hydroxylated monoclinic ZrO₂(-111) facet bearing 4.5 bridging OH groups per square nanometer, reaction O-H* + HfCl4 → O-HfCl3* + HCl at a full inhibitor layer of butanethiol (bound by BuSH + OH* → C4H9S* + H2O; 3.0 per nm²), less one molecule per cell,, 10 Pa gas pressure, 1.33 nm² cell
functional: transition-state theory on r2SCAN+rVV10
remark: not checked against measurements; from a constrained structure, not a true saddle; the products lie above the transition state; with estimated vibrations
log10 of the net rate per site in s⁻¹, ignoring competing reactions (150 °C): -0.1
log10 of the net rate per site in s⁻¹, ignoring competing reactions (250 °C): 2.9
log10 of the net rate per site in s⁻¹, ignoring competing reactions (350 °C): 4.0

SiCl₃ + Br channel of gas-phase SiCl₃Br dissociation
functional: B2GP-PLYP-D3(BJ)//ωB97X-D3(BJ)
remark: not checked against measurements
bond dissociation energy at 0 K: 3.87 eV

an isolated pair of neutral H and Cs atoms, lowest electronic state found, relative to the separate atoms
functional: scalar-relativistic r2SCAN
remark: not checked against measurements
interaction energy (1.2 Å apart): 7.771 eV
interaction energy (1.3 Å apart): 5.119 eV
interaction energy (1.4 Å apart): 3.220 eV
interaction energy (1.5 Å apart): 1.828 eV
interaction energy (1.6 Å apart): 0.788 eV
interaction energy (1.8 Å apart): -0.586 eV

the gas-phase dissociation Nb(vinyl)F4⁻ → NbF4⁻ + C2H3
functional: ωB97M-V//ωB97X-D3(BJ)
remark: not checked against measurements
dissociation energy at 0 K: 2.85 eV

the reaction RuO4* → RuO3* + O* on Ru/Si-terminated CsCl-type RuSi(110)
functional: harmonic transition-state theory on rev-vdW-DF2
remark: this method missed its lab check on barriers; the surface itself rearranges; a reactant or product has no intact minimum
log10 of the forward rate constant in s⁻¹ (200 °C): 4.2
log10 of the forward rate constant in s⁻¹ (300 °C): 5.8
log10 of the forward rate constant in s⁻¹ (400 °C): 7.0
log10 of the reaction probability per collision from the gas (300 °C): 0.0

reaction Ru(CH2CHCH2)2(cod)(g) + 6 HCHO(g) → Ru(s) + 7 C2H2(g) + 6 CO(g) + 10 H2(g), cod: 1,5-cyclooctadiene
functional: ωB97M(2) with measured sublimation enthalpies
remark: the same calculation in ωB97M-V missed its lab check
reaction enthalpy at 298 K: 15.30 eV

low-density a-InGaZnO₄ model with ρ = 4.75 g·cm⁻³, O atom (bonded to 1 In and 2 Zn; 4.00 Å from the defect) at an O vacancy holding two H (charge +2; as one H on metal and a hydroxyl; the missing O was bonded to 2 In, 1 Ga and 1 Zn; nearest metals Ga at 1.9 Å, In at 2.2 Å, In at 2.6 Å, Zn at 2.6 Å and Zn at 3.5 Å)
functional: HSE06 on r2SCAN geometries
remark: such values missed their lab check; a learned potential made the glass
quadrupole coupling C_Q of ¹⁷O: 5.21 MHz

regular network O atom close to the interface of amorphous HfO₂ on amorphous In₃GaZn₂O₈, 0.5 Å into the amorphous In3GaZn2O8 from interface 1, total charge +1, reaction: O-H → H on another O, sought towards the channel's middle
functional: HISS
remark: one path at one site in one model; not checked against measurements
reverse barrier: 0.82 eV

clean W(110), ordered monolayer of the amine C8H19N (R-NH2 → RNH2*, R = octyl), 3.54 molecules per square nanometre, with 1 in the computational cell
functional: rev-vdW-DF2
remark: this kind of calculation missed its lab check; such changes were mostly too negative
change in work function on coating: -2.51 eV

β-Si₃N₄(0001) (NH₂: 6.0 nm⁻², NH: 6.0 nm⁻²), band of the bend of NH bonded to Hf and Si (mixed with the symmetric N-C stretch of CH3 bonded to N; one mode per cell) at the reacting site after the step N-H* + Hf(NMe2)4 → N-Hf(NMe2)3* + HNMe2, in-plane cell area of 1.5 nm²
functional: rev-vdW-DF2
remark: not checked against measurements; the product may have lower forms
infrared intensity (per cell, field normal to the surface): 140 km/mol

Σ3 (112)[1-10] symmetric tilt CSL boundary in CsCl-type RhAl with Rh substituted by W, solute coverage of one atom per 0.87 nm²
functional: DFT (PBEsol)
remark: not checked against measurements
Rice-Wang change in the work of separation per solute atom (negative if embrittling) (solute left where the cleavage finds it): 1.35 eV

SiH3SiHSiH3 adsorbed on Co/Si-terminated CoSi2(110)
functional: rev-vdW-DF2
remark: an adsorbate has partly split; some starts fell apart, so it may be short-lived
shortest bond from adsorbate Si to surface Co: 2.25 Å
shortest bond from adsorbate Si to surface Si: 2.36 Å
shortest bond from adsorbate H to surface Si: 1.77 Å
shortest bond from adsorbate H to surface Co: 1.53 Å
longest Si-H bond length within the adsorbate: 1.88 Å
longest Si-Si bond length within the adsorbate: 2.93 Å

m-HfO₂, interstitial gold (Auᵢ), total magnetization (μB): 1 for q = +2, 0 for q = +1
functional: hybrid DFT (HSE06)
remark: one charge is never the lowest (negative U); other motions may carry the capture; one vibration describes it poorly; such barriers missed their lab check, and real ones can be far lower
Marcus capture barrier (electron capture at charge +2): 0.50 eV

gas-phase reaction Al(C2H5)2Br → Al(C2H5) + CH3CH2Br
functional: PBE0-D3(BJ)
remark: not checked against measurements
reaction enthalpy at 298 K: 319.7 kJ/mol
reaction entropy at 298 K and 1 bar: 162 J/(mol K)

bulk FeCl2 in C2/m, etch reaction FeCl2(s) + PMe3(g) → FeCl2(PMe3)(g)
functional: r2SCAN+rVV10
overall reaction energy per atom removed: 0.65 eV

W native oxide, modeled as a-WO₃ with 4.1 OH/nm², tetrakis(tert-butoxo)hafnium adsorbed, A = 1.46 nm² per cell
functional: transition-state theory on rev-vdW-DF2//r2SCAN+rVV10
remark: not checked against measurements; one patch of a glass that a learned potential made
Arrhenius activation energy of molecular desorption (250 °C): 1.12 eV
log10 of the rate constant of molecular desorption in s⁻¹ (150 °C): 7.5
log10 of the rate constant of molecular desorption in s⁻¹ (250 °C): 10.1
log10 of the rate constant of molecular desorption in s⁻¹ (350 °C): 11.8
log10 of the rate constant of molecular desorption in s⁻¹ (450 °C): 13.0

the gas-phase dissociative electron attachment e⁻ + Ta(NtBu)(NEt2)2 → Ta(NEt2)2⁻ + NtBu
functional: r2SCAN-D4//ωB97X-D3(BJ)
remark: not checked against measurements; a ground state's spin is unsure
thermochemical threshold energy at 0 K: 5.83 eV

AlNi in Pm-3m, #221, vacancy-mediated migration of ruthenium, substitutional on the Ni site, paired with V_Ni
functional: PBEsol on r2SCAN geometries
remark: not checked against measurements
solute-vacancy binding energy (positive if they attract): 0.05 eV

gas-phase dissociation InH3(NH3)⁺ (in loosely held pieces) → InH3 + NH3⁺
functional: ωB97M-V//ωB97X-D3(BJ)
remark: not checked against measurements
dissociation energy at 0 K: 2.84 eV

La,Gd-codoped polar orthorhombic (Pca2_1) Hf₀.₅Zr₀.₅O₂ with La on 3.12% and Gd on 3.12% of the cation sites and compensating vacancies on 1.56% of the O sites, zero external stress, random alloy modelled by one Hf₁₅Zr₁₅LaGdO₆₃ SQS
functional: DFT (LDA)
remark: not checked against measurements
mean optical permittivity: 5.29

Lu-rich antiphase boundary on (1 0 0) with displacement vector 1/2[1 -1 0] in L12 Al3Lu
functional: DFT (r2SCAN)
remark: not checked against measurements
antiphase boundary energy (at the chemical potential of elemental Al): 1.080 J/m²

amorphous SiO₂ with 4.1 OH/nm², reaction Mo(CO)6 → Mo(CO)5* + CO at a full inhibitor layer of butyltrihydroxysilane (bound by Si(nBu)(OH)3 + H* → SiC4H11O2* + H2O; 2.8 per nm²), less one molecule per cell,, A = 1.45 nm² per cell
functional: ωB97M-V//r2SCAN+rVV10
remark: not checked against measurements; an unconfirmed saddle; one patch of a glass that a learned potential made; the slab has a lower form
transition-state energy (relative to the separated reactants): 0.47 eV
activation barrier (from the adsorbed state): 1.33 eV
shift of the transition-state energy by the inhibitor (inhibited less uninhibited surface, each at its best site): 0.25 eV

alpha-Al₂O₃, germanium-for-aluminum substitution (Ge_Al), charge state -3, Ge relaxed off-center
functional: DFT (PBEsol)
distance from Ge to O (the 3 nearest O among the neighbors of Ge and of its starting site): 2.07 Å
stretching force constant between Ge and O (the 3 nearest O among the neighbors of Ge and of its starting site): 6.5 eV/Å²
distance from Ge to O (the 4th to 6th nearest O among the neighbors of Ge and of its starting site): 2.73 Å
stretching force constant between Ge and O (the 4th to 6th nearest O among the neighbors of Ge and of its starting site): 1.8 eV/Å²

Σ31 (651)[-111] symmetric tilt grain boundary in bcc Nb
functional: DFT (r2SCAN)
remark: may depend on the cell's size
radius of the largest interstitial hole, to the nearest nucleus: 2.03 Å